Formula & Symmetry & Theory & Result \\
\hline
LuNi & Cmcm & DFT-r2SCAN & ΔE vs. competing phases -44 meV atom⁻¹; DOS(EF) 0.63 per eV per atom \\
Li₁₃Co₆RuO₂₀ & P1 & r²SCAN+U & ΔE vs. competing phases 43 meV atom⁻¹ \\
chromium borate & Pnma & r²SCAN+U & ΔE vs. competing phases 53 meV atom⁻¹ \\
Co₂OCl₂ & Fddd & r²SCAN+U & ΔE vs. competing phases 93 meV atom⁻¹ \\
YPt₂Ga & Cmcm & DFT-r2SCAN & ΔE vs. competing phases 23 meV atom⁻¹; DOS(EF) 0.43 per eV per atom \\
Co₂AsO₆ & Pnn2 & r²SCAN+U & ΔE vs. competing phases 78 meV atom⁻¹ \\
Sm3Mg2N5S2 & P4mm & r²SCAN+rVV10 & ΔE vs. competing phases 38 meV atom⁻¹ \\
LiMoF₆ & P1̄ & r²SCAN+U & ΔE vs. competing phases -26 meV atom⁻¹ \\